Simulation summary

compound	case	functional	remark	result
reaction Ru(cymene)(chd)* → Ru(cymene)* + chd* on Ru(10-15) precovered with 5.9 NH per nm²	1.69 nm² cell, chd: 1,3-cyclohexadiene, cymene: p-cymene	harmonic transition-state theory on RPBE//rev-vdW-DF2	the layer rearranges into a higher form than its reference, and a lower one may exist; the search may have missed a lower arrangement of the layer; may be too fast, as any rise to the separated fragments isn't counted	log₁₀ of the reaction probability per gas-surface collision at 300 °C, without blocking by the layer -22.4
Mo(C6H6)2* → Mo(cyclo[CCHCHCHCHCH])(C6H6)* + H* on Mo(321) with 1.2 C6H6 per nm² adsorbed beforehand	1.67 nm² cell	harmonic transition-state theory on r2SCAN+rVV10//rev-vdW-DF2	the same calculation in rev-vdW-DF2 missed its lab check on clean surfaces' barriers; DFT didn't follow the whole path; may be too fast, as any rise to the separated fragments isn't counted	log₁₀ of the reaction probability per gas-surface collision at 300 °C, without blocking by the layer 0.0
the reaction Ir(Me-amd)(CO)2* → Ir(CH3NC(CH3)NCH2)(CO)2* + H* on Ir(111) precovered with 11.2 Al per nm²	1.61 nm² cell, Me-amd: N,N'-dimethylacetamidinate	harmonic transition-state theory on rev-vdW-DF2	this method missed its lab check on clean surfaces' barriers; the barrier may be far too high, as the path may not begin at the reactant's lowest pose; the search may have missed a lower arrangement of the layer; only an estimate, as no saddle converged; may be too fast, as any rise to the separated fragments isn't counted	log10 of the reaction probability per gas-surface collision at 300 °C 0.0
reaction Ni(tmeda)Cl2* → Ni(tmeda)Cl* + Cl* on Ni/Si-terminated NiSi(111) precovered with 5.2 Cl per nm²	1.54 nm² cell, tmeda: tetramethylethylenediamine	harmonic transition-state theory on rev-vdW-DF2	this method missed its lab check on clean surfaces' barriers; the layer rearranges into a higher form than its reference, and a lower one may exist; the search may have missed a lower arrangement of the layer; any barrier to entering the layer is left out; may be too fast, as any rise to the separated fragments isn't counted	log₁₀ of the reaction probability per gas-surface collision at 300 °C, without blocking by the layer 0.0
reaction Rh(cod)(Cp)* → Rh(cyclo[CCHCHCHCH])(cod)* + H* on Rh(211) precovered with 7.3 CO per nm²	1.78 nm² cell, cod: 1,5-cyclooctadiene	harmonic transition-state theory on r2SCAN+rVV10//rev-vdW-DF2	the same calculation in rev-vdW-DF2 missed its lab check on clean surfaces' barriers; the slab's lower magnetic state isn't used; may be too fast, as any rise to the separated fragments isn't counted	log₁₀ of the reaction probability per gas-surface collision at 300 °C, without blocking by the layer 0.0
SiH2I2(ads) → SiHI2(ads) + H(ads) on Mo3Si(110) (Si termination, I precoverage 5.9 nm⁻²)	1.35 nm² cell	harmonic transition-state theory on rev-vdW-DF2	this method missed its lab check on clean surfaces' barriers; the layer rearranges into a higher form than its reference, and a lower one may exist; any barrier to entering the layer is left out	log₁₀ of the reaction probability per gas-surface collision at 300 °C, without blocking by the layer -9.6
reaction NiCp(NO)* → Ni(cyclo[CCHCHCHCH])(NO)* + H* on Al/Ni-terminated NiAl(110) precovered with 10.7 H per nm²	0.94 nm² cell	harmonic transition-state theory on r2SCAN+rVV10//rev-vdW-DF2	the same calculation in rev-vdW-DF2 missed its lab check on clean surfaces' barriers; the barrier may be too high, as the path starts above the reactants' lowest state; the layer rearranges into a higher form than its reference, and a lower one may exist; may be too fast, as any rise to the separated fragments isn't counted	log₁₀ of the reaction probability per gas-surface collision at 300 °C, without blocking by the layer -4.5
surface reaction SiHCl3(ads) → SiCl3(ads) + H(ads) on Co/Si-terminated CoSi(100) initially covered with CO at 3.4 per nm²	1.17 nm² cell	harmonic transition-state theory on rev-vdW-DF2	this method missed its lab check on clean surfaces' barriers; an earlier saddle may be higher; may be too fast, as any rise to the separated fragments isn't counted	log₁₀ of the reaction probability per gas-surface collision at 300 °C, without blocking by the layer 0.0
CoH(PF3)4* scission to Co(PF3)4* + H* on Si-terminated CoSi2 (111) precovered by 8.1 H nm⁻²	1.49 nm² cell	harmonic transition-state theory on RPBE//rev-vdW-DF2	the layer has a lower arrangement that the search missed; may be too fast, as any rise to the separated fragments isn't counted	log₁₀ of the reaction probability per gas-surface collision at 300 °C, without blocking by the layer -10.8
AlCl3* dissociation to AlCl2* + Cl* on the (110) face of Al-terminated Al3Ta carrying 8.6 CH3O per nm²	1.4 nm² cell	harmonic transition-state theory on r2SCAN+rVV10//rev-vdW-DF2	the same calculation in rev-vdW-DF2 missed its lab check on clean surfaces' barriers; the saddle has no imaginary mode on a rigid slab; the surface itself rearranges; counts from the reactant's rearranged layer; the top may be too high, as its layer is in a higher form than the reactant's; may be too fast, as any rise to the separated fragments isn't counted	log₁₀ of the reaction probability per gas-surface collision at 300 °C, without blocking by the layer -13.0
reaction Ti(N(CH3)2)3(Cp)* → Ti(N(CH3)2)3* + (Cp)* on Si-terminated C54-TiSi2(111) precovered with 8.8 Cl per nm²	1.82 nm² cell	harmonic transition-state theory on rev-vdW-DF2	this method missed its lab check on clean surfaces' barriers; the surface itself rearranges; counts from the reactant's rearranged layer; may include a further rebuilding of the surface; a lower path may have been missed; may be too fast, as any rise to the separated fragments isn't counted	log₁₀ of the reaction probability per gas-surface collision at 300 °C, without blocking by the layer -13.9
reaction Ti(N(CH3)2)2Cl2* → Ti(CH3NCH2)(N(CH3)2)Cl2* + H* on Al-terminated γ-TiAl(110) precovered with 3.7 CH3CH(CH2)CH3 per nm²	1.37 nm² cell	harmonic transition-state theory on r2SCAN+rVV10//rev-vdW-DF2	the same calculation in rev-vdW-DF2 missed its lab check on clean surfaces' barriers; the barrier may be too high, as the path starts above the reactants' lowest state; the surface itself rearranges; the energy of spin polarization is rev-vdW-DF2's; the layer rearranges into a higher form than its reference, and a lower one may exist; may include a further rebuilding of the surface; the slab's lower magnetic state isn't used; may be too fast, as any rise to the separated fragments isn't counted	log₁₀ of the reaction probability per gas-surface collision at 300 °C, without blocking by the layer -18.6